Computed values

We ran PET-OMAD-S (machine-learned potential) on zinc replacing palladium (Zn(Pd)) in orthorhombic Cu2PdLa5 (space group #69) (1 out of 4) and found that its substitution energy is 1.07 eV.

We ran SOGGA11 on Br substituting for S (next to 2 Ca and 4 Sn) in CaSn3S4 (space group Cmmm) (1 in 16) (remark: doubtful: it includes the strain energy of another functional's geometry) and found that its substitution energy is 2.03 eV.

When Pb substituting for In in Sc4InSe6 (space group P21/m) (1 in 4) is calculated with BEEF-vdW (remark: doubtful: it includes the strain energy of another functional's geometry), the substitution energy is 0.07 eV.

When tungsten replacing hafnium (W(Hf)) (4-fold site) in tetragonal NbHf3CN2 (space group #107) (1 out of 15) is calculated with TM (remark: doubtful: it includes the strain energy of another functional's geometry), the substitution energy is 1.74 eV.

When As substituting for Bi in Mg2Au3Bi (space group P4/mmm) (1 in 4) is calculated with MS1 (remark: doubtful: it includes the strain energy of another functional's geometry), the substitution energy is 0.51 eV.

We ran HSE06 on silver replacing strontium (Ag(Sr)) in monoclinic WSrO4 (space group #15) (1 out of 4) (remark: doubtful: it includes the strain energy of another functional's geometry) and found that its substitution energy is 8.99 eV.

When rhodium replacing cobalt (Rh(Co)) in orthorhombic CoNbB2 (space group #62) (1 out of 8) is calculated with r2SCAN, the substitution energy is 0.49 eV.

When boron replacing carbon (B(C)) (next to 3 Ti and 3 V) in monoclinic V3Ti5C2N2 (space group #8) (1 out of 4) is calculated with HSE06 (remark: doubtful: it includes the strain energy of another functional's geometry), the substitution energy is 0.90 eV.

We ran PBEsol on S substituting for B in Mn2B (space group I4/mcm) (1 in 8) and found that its substitution energy is 1.62 eV.

When germanium replacing arsenic (Ge(As)) in orthorhombic In3P2As (space group #25) (1 out of 4) is calculated with r2SCAN, the substitution energy is 1.57 eV.

When zirconium replacing tantalum (Zr(Ta)) in rhombohedral Al2Mo4WTa (space group #166) (1 out of 4) is calculated with PBEsol, the substitution energy is 0.45 eV.

When Zn substituting for Co (6-fold site) in Ta6Co7 (space group R-3m) (1 in 28) is calculated with HSE06, the substitution energy is -0.89 eV.

When mercury replacing silver (Hg(Ag)) in monoclinic Zn3Ag2Au6 (space group #12) (1 out of 6) is calculated with PET-MAD-S 1.6 (machine-learned potential) (remark: doubtful: it relaxed to a cell whose proportions differ from the given one's by over 8%), the substitution energy is 0.34 eV.

We ran GAM on Ga substituting for B in ZrCo2BSi (space group I4mm) (1 in 5) (remark: doubtful: it includes the strain energy of another functional's geometry) and found that its substitution energy is 1.54 eV.

When silicon replacing nickel (Si(Ni)) in orthorhombic NiZr3O (space group #63) (1 out of 6) is calculated with PBEsol, the substitution energy is -0.64 eV.

We ran rVV10 on P substituting for Te (site 1 of 2) in NbMo3Se6Te2 (space group P3m1) (1 in 8) and found that its substitution energy is 0.30 eV.